Calculated properties

InGaZnO4 (amorphous, quench rate = 3 K/ps), O atom (bonded to 2 In and 3 Zn; to 2 In and 2 Zn without the defect; 2.66 Å from the defect) at an O vacancy holding one H (charge -1; as H on metal; the missing O was bonded to 1 In, 1 Ga and 2 Zn; nearest metals Zn at 1.6 Å, Zn at 1.9 Å, Ga at 2.2 Å, In at 2.6 Å and Ga at 3.0 Å); r2SCAN meta-GGA (remark: not checked against measurements; a learned potential made the glass; metals trap two of the electrons, and in HSE06 such forms are almost never as stable as charge +1; without the cell's charged background, about 0.2 eV higher per unit of positive charge; with the core hole its sign may differ); O 1s BE shift (initial state only) vs. mean O BE of the defect-free film: 0.12 eV; ΔEB(O 1s, initial state) with respect to the same site in the defect-free cell: 0.25 eV